Simulation summary

rev-vdW-DF2 gives HfTiVN3 (space group I4mm, #107) (+1.2% (001) biaxial strain) a theoretical band gap of 0.00 eV.

PBEsol predicts that In3GaP3As (space group Pmm2) (-1.2% biaxial strain in the (001) plane) has a volume of 24.3 Å³/atom.

PBEsol predicts that Sc2ZnSn (space group P4/mmm, #123) (remark: without LO-TO splitting) has a highest zone-center phonon frequency of 228 cm-1.

rigid-ion Morse (force field) gives GeSi2O6 (space group C222, #21) (+3% strain applied along the [010] axis) a volume of 15.0 Å³/atom.